First-principles data

Sc₂GeSe₄ (R3m), neutral vacant Se site (site 4 of 4), 28-atom cell, from the pure elements / rVV10 / formation energy E_f: 3.7 eV
W2GaSi3 (P4mm), neutral W-on-Ga antisite, 24-atom cell, from the pure elements / vdW-DF3-opt1 (remark: doubtful: it includes the strain energy of another functional's geometry) / formation energy E_f: 1.5 eV
V₃MoSe₈ (Pm), neutral B in an interstitial position, 24-atom cell, from the pure elements / rVV10 / formation energy E_f: 1.1 eV
CuAu₃Mg (C2/c), neutral Au on the Mg site, 30-atom cell, from the pure elements / HSE06 (remark: doubtful: it includes the strain energy of another functional's geometry) / formation energy E_f: 1.3 eV
Rh2Cu5 (P-1), neutral Rh vacancy, 28-atom cell, Cu-rich / PBEsol / formation energy E_f: 1.3 eV
HfZrN2O (I4mm), neutral H interstitial, 25-atom cell, from the pure elements / r2SCAN / formation energy E_f: 1.8 eV
Bi₃Pd₁₂Zr (P4/mmm), neutral vacant Bi site (site 2 of 2), 32-atom cell, from the pure elements / HSE06 (remark: doubtful: it includes the strain energy of another functional's geometry) / formation energy E_f: 1.8 eV
GaIn₄As₃Sb₂ (Cm), neutral vacant As site (site 3 of 3), 30-atom cell, from the pure elements / SevenNet-l3i5 (machine-learned potential) / formation energy E_f: 2.1 eV
SnAgPd₂ (P4/mmm), neutral vacant Ag site, 32-atom cell, from the pure elements / r2SCAN (remark: doubtful: it relaxed to a cell whose proportions differ from the given one's by over 8%) / formation energy E_f: 0.7 eV
Pb₄S₃Se (Fmm2), neutral S on the Se site, 32-atom cell, from the pure elements / r2SCAN (remark: doubtful: it includes the strain energy of another functional's geometry) / formation energy E_f: -0.1 eV
PbKP (P6₃mc), neutral P on the Pb site, 24-atom cell, from the pure elements / PBEsol / formation energy E_f: 0.6 eV
Ni₇PdGeSi₇ (Pm), neutral vacant Si site (site 4 of 7), 32-atom cell, from the pure elements / rev-vdW-DF2 (remark: doubtful: it includes the strain energy of another functional's geometry) / formation energy E_f: 1.5 eV
Hf2CoAl8 (P4/mmm), neutral Al vacancy (site 2 of 3), 33-atom cell, from the pure elements / HSE06 (remark: doubtful: it includes the strain energy of another functional's geometry) / formation energy E_f: 1.5 eV
AlY₆Sb₂ (P6̄2m), neutral vacant Y site (11-fold site), 27-atom cell, from the pure elements / MACE-MPA-0 (machine-learned potential) / formation energy E_f: 1.7 eV
CuIr₇ (Fm3̄m), neutral vacant Cu site, 32-atom cell, Ir-rich / HSE06 (remark: doubtful: it includes the strain energy of another functional's geometry) / formation energy E_f: 2.2 eV
TaSi₂C₃ (Cm), neutral Ta on the Si site (site 3 of 4), 36-atom cell, from the pure elements / OFR2 (remark: doubtful: it includes the strain energy of another functional's geometry) / formation energy E_f: 0.7 eV